Computed values

According to PBE0@PBE, the hexagonal La2O2S(11-20) surface (film thickness 8.1 Å) has a calculated energy band gap of 4.50 eV.

At the PBEsol level, the ordered MgSn0.5Si0.5N2(1 0 0) surface (space group I-4, #82) (film thickness 4.7 Å) shows a VBM depth below vacuum of 4.44 eV.